{"compound": "4H-silicon carbide", "system": "defect pair of Sc incorporated on the Si sublattice and interstitial C, 4H polytype, charge 0, Cs symmetry, local vibrational mode: the only one, mainly a stretch of C-C", "method": "DFT-r2SCAN", "share of the mode's kinetic energy (on the defect's C)": 0.54, "share of the mode's kinetic energy (on a C 1.30 Å from the defect's C)": 0.46, "angle of the motion from the c axis (for the defect's C) [degrees]": 89}
{"compound": "wurtzite GaN", "space_group": "P63mc", "system": "B on Ga's site next to Mn on Ga's site, charge 0, C1 symmetry, local vibrational mode: the 4th highest of 9, mostly of atoms other than the defect's B, in a phonon gap", "method": "DFT-r2SCAN", "share of the mode's kinetic energy (on an N 1.67 Å from the defect's B)": 0.04, "share of the mode's kinetic energy (on the defect's B)": 0.03, "share of the mode's kinetic energy (on a nearby Mn)": 0.02}